Computed values

Within DFT (LDA), tetragonal ordered Rb0.5Na0.5MgBi in P4mm, no. 99 is found to have a theoretical gap between the highest occupied and lowest unoccupied levels of 0.129 eV.
Within HLE17, triclinic HfSnSSe3 in P1, no. 1 is found to have a theoretical widest band gap in the vicinity of the Fermi level of 0.478 eV and a theoretical gap between the highest occupied and lowest unoccupied levels of 0.478 eV.
Within DFT-HSE06, orthorhombic RaAg2SnSe4(100) in I222, no. 23 (10.5 Å film) (remark: doubtful: the cells may differ in a second way, such as a distortion that only some of them made, so their differences needn't come from the stated change) is found to have a CBM depth below vacuum of 4.1 eV.
Within DFT-r2SCAN, the (010) surface of Y2PdCuAl4 in Amm2 (10.6 Å film) is found to have a mean distance to the closest neighbouring atom of 2.631 Å, a film thickness measured between the outermost atomic centers of 8.556 Å and a minimum interatomic distance of 2.502 Å.
Within rev-vdW-DF2, rhombohedral niobium gallium carbide in R-3m, no. 166 (remark: doubtful: it includes the strain energy of another functional's geometry) is found to have a formation enthalpy of -0.5 eV per atom.
Within r2SCAN+rVV10, Pb incorporated on the In sublattice (PbIn) in orthorhombic In2GaAl4P7 in Imm2, no. 44 (1 in 4) is found to have a substitutional energy of 1.9 eV.
Within WC, a two-dimensional (2D) nanosheet of SrO4Cl2 is found to have an ionization potential of 4.6 eV.
Within DFT-PBEsol, a neutral vacant Ni site (VNi) in tetragonal PtNiAl2 in I-4m2, no. 119 (36-atom cell) is found to have a N(E) within ~0.4 eV of E_F of 0.271 states/eV per atom.